Simulation summary

At the RPBE//r2SCAN+rVV10 level, the reaction O-Zr(C5H5)(OH)2* + H2O → O-Zr(OH)3* + CpH (co-reactant's ligand exchange; following O-H* + ZrCp(NMe2)3 → O-Zr(C5H5)(NMe2)2* + HNMe2 and then O-Zr(C5H5)(NMe2)2* + H2O → O-Zr(C5H5)(NMe2)(OH)* + HNMe2 and then O-Zr(C5H5)(NMe2)(OH)* + H2O → O-Zr(C5H5)(OH)2* + HNMe2; the grafted Zr is bonded to one O of the surface) on α-cristobalite SiO2(101) slab with 4.9 single Si–OH groups per square nanometer of surface (1.63 nm² cell) (remark: r2SCAN+rVV10 missed its lab check on barriers; a higher saddle may lie on the way; a lower path may exist) shows an E_act (adsorbed reactants → TS) of 0.79 eV, a TS energy relative to isolated reactants of 0.75 eV, an activation barrier for the reverse reaction, starting from the adsorbed products of 0.64 eV and an overall energy barrier including desorption (largest rise from any state to a subsequent one) of 0.79 eV.